crystal  system  method  remark  lg of the substrate-to-substrate uptake rate ratio, W(110) divided by SiO2, T = 150 °C  lg of the substrate-to-substrate uptake rate ratio, W(110) divided by SiO2, T = 250 °C  lg of the substrate-to-substrate uptake rate ratio, W(110) divided by SiO2, T = 350 °C
clean (110) surface of tungsten in comparison with amorphous SiO2 bearing 4.1 OH per square nanometer  initial uptake of tetrakis(dimethylamido)titanium with no inhibitor, precursor at 10 Pa  transition-state theory on rev-vdW-DF2//r2SCAN+rVV10 (no better than guessing on published processes)  this method missed its lab check on sticking probabilities; first steps on ideal surfaces, not a film's selectivity; one patch of a glass that a learned potential made; the slab has a lower form; this approach missed its lab check on selectivity; uptake on SiO2 may be too high; uptake on W(110) may be too high  0.0  0.4  1.8